First-principles data

binary-encounter-Bethe (BEB) theory on Hartree-Fock orbitals with an ωB97M-V threshold gives gaseous Ag(NH3) (name: amminesilver) (remark: not checked against measurements; Hartree-Fock's electronic state may differ from DFT's) a total electron ionization (EI) cross-section maximum of 8.84 Å² and an electron impact energy at maximum σ_ion of 70 eV.